Calculated properties

| Crystal | Case | Method | Remark | Result |
|---|---|---|---|---|
| N on O's site in amorphous In-Ga oxide (In:Ga = 1:2) | mean over sites | HSE06 (relaxed in HSE06) | a learned potential made the glass; not checked against measurements, and a related check on crystals missed | (+/0) CTL below the CBM 0.95 eV; (0/−) CTL below the CBM 1.19 eV; (+/−) CTL above the VBM 1.89 eV; (+/0) CTL above the VBM 2.02 eV; (0/−) CTL above the VBM 1.78 eV |
| an O vacancy in amorphous In-Ga oxide (In:Ga = 1:1) | mean over sites | DD-PBE0 | a learned potential made the glass; not checked against measurements; some of its traps are shallow in r2SCAN, and may ionise in a larger cell | (2+/0) CTL below the CBM 0.12 eV; (+2/0) charge transition level below the conduction band minimum, after any downhill hop in each charge state 0.06 eV; thermodynamic +2/0 transition level measured down from the CBM, both charges on a single site 0.41 eV |
| F on O's site in amorphous InGaZnO4 of low density (4.75 g/cm³) | at an O site originally bonded to Ga at 1.86 Å, Zn at 1.96 Å, Zn at 2.00 Å, Zn at 2.07 Å | DD-PBE0 | a learned potential made the glass; not checked against measurements; one site in one model | (+/−) CTL below the CBM 0.14 eV |
| interstitial hydrogen in amorphous gallium zinc oxide (Ga:Zn = 5:1) | mean over sites | r2SCAN | a learned potential made the glass; not checked against measurements; the RPA puts such levels lower in energy; some of its traps are shallow in r2SCAN, and may ionise in a larger cell | (+/−) CTL below the CBM -0.41 eV; (+1/-1) charge transition level below the conduction band minimum, after any downhill hop in each charge state -0.39 eV |
| O vacancy in amorphous In–Ga–Zn–O with a cation ratio In:Ga:Zn of 2:1:1 | 171-atom sample no. 8 | HSE06 | a learned potential made the glass; not checked against measurements; the RPA puts such levels lower in energy | +2/0 transition level depth below the conduction band edge, from the global-minimum site of each charge state -0.34 eV |
| O interstitial in 1:3:2 (In:Ga:Zn) amorphous In-Ga-Zn oxide | at a site where it rests at charge 0 as a peroxide ion, with O bonded to Ga at 1.88 Å, Zn at 2.08 Å, and O bonded to Ga at 1.84 Å | r2SCAN | a learned potential made the glass; not checked against measurements, and a related check on crystals missed; a single hole may be bound too weakly; one site in one model | (0/−) CTL below the CBM 1.07 eV; (−/2−) CTL below the CBM 1.16 eV; (0/−) CTL above the VBM 0.57 eV; (−/2−) CTL above the VBM 0.48 eV |
| substitutional nitrogen impurity (N_O) in an amorphous oxide of In and Ga in the atomic ratio 1:5 | at an O site originally bonded to Ga at 1.87 Å, Ga at 1.89 Å, In at 2.13 Å | HISS | a learned potential made the glass; not checked against measurements, and a related check on crystals missed; one site in one model | (+/−) CTL below the CBM 1.51 eV; (+/−) CTL above the VBM 2.54 eV |
| substitutional fluorine impurity (F_O) in an amorphous oxide of In and Zn in the atomic ratio 1:2 | at an O site originally bonded to Zn at 1.88 Å, Zn at 1.92 Å, Zn at 1.94 Å, Zn at 2.12 Å | DD-PBE0 | a learned potential made the glass; not checked against measurements; one site in one model | (+/−) CTL below the CBM -0.97 eV |
| chlorine substituting for oxygen in amorphous indium gallium zinc oxide (In:Ga:Zn = 2:3:1) | at an O site originally bonded to Ga at 1.94 Å, Ga at 2.06 Å, In at 2.23 Å, In at 2.37 Å | HSE06 (relaxed in HSE06) | a learned potential made the glass; not checked against measurements; one site in one model; includes a lasting rearrangement of the glass | (+/−) CTL below the CBM -0.03 eV |
| H interstitial in 3:1:2 (In:Ga:Zn) amorphous In-Ga-Zn oxide | 168-atom sample no. 7 | r2SCAN | a learned potential made the glass; not checked against measurements; the RPA puts such levels lower in energy; the trap may ionise in a larger cell | +1/-1 transition level depth below the conduction band edge, from the global-minimum site of each charge state -0.81 eV |
| substitutional fluorine impurity (F_O) in an amorphous oxide of In and Zn in the atomic ratio 1:1 | at an O site originally bonded to In at 2.10 Å, In at 2.14 Å, In at 2.17 Å, In at 2.18 Å | HSE06 (relaxed in HSE06) | a learned potential made the glass; not checked against measurements; one site in one model | (+/−) CTL below the CBM -1.19 eV |
| O-vacancy defect in amorphous Ga$_2$O$_3$ | 180-atom sample no. 6 | HSE06 (relaxed in HSE06) | a learned potential made the glass; not checked against measurements; the RPA puts such levels lower in energy; corrected for the glass's own relaxation | +2/0 transition level depth below the conduction band edge, from the global-minimum site of each charge state 0.25 eV |
| interstitial H in amorphous In-Zn oxide (In:Zn = 5:1) | 174-atom sample no. 6 | r2SCAN | a learned potential made the glass; not checked against measurements; the RPA puts such levels lower in energy; the trap may ionise in a larger cell | +1/-1 transition level depth below the conduction band edge, from the global-minimum site of each charge state -1.31 eV |
| single hydrogen atom at an oxygen vacancy site in amorphous In-Ga-Zn oxide, cation ratio In:Ga:Zn = 3:2:1 | mean over sites | HSE06 (relaxed in HSE06) | a learned potential made the glass; not checked against measurements; the RPA puts such levels lower in energy; leaves out sites that trap nothing, so probably too deep for the whole film; some of its traps are shallow in r2SCAN, and may ionise in a larger cell | (+/−) CTL below the CBM -0.71 eV; (+1/-1) charge transition level below the conduction band minimum, after any downhill hop in each charge state -0.78 eV |
| F on O's site in amorphous In-Ga-Zn oxide (In:Ga:Zn = 4:1:1) | at an O site originally bonded to In at 2.12 Å, In at 2.15 Å, In at 2.17 Å, In at 2.20 Å | HSE06 (relaxed in HSE06) | a learned potential made the glass; not checked against measurements; one site in one model; includes a lasting rearrangement of the glass | (+/−) CTL below the CBM -1.00 eV |
| interstitial O in amorphous In-Ga-Zn oxide (In:Ga:Zn = 1:1:2) | at a site where it rests at charge 0 as a peroxide ion, with O bonded to Zn at 2.01 Å, In at 2.17 Å, and O bonded to Zn at 1.97 Å, In at 2.29 Å | HSE06 (relaxed in HSE06) | a learned potential made the glass; not checked against measurements, and a related check on crystals missed; the RPA puts such levels lower in energy; one site in one model; includes a lasting rearrangement of the glass | (0/2−) CTL below the CBM 0.95 eV |